[RPBE//rev-vdW-DF2] SiH3Br(a) → SiH2Br(a) + H(a) on the Si-terminated (10-12) face of TaSi2 (remark: it probably has a faster way to split): ETS − E(gas-phase reactant) = 1.00 eV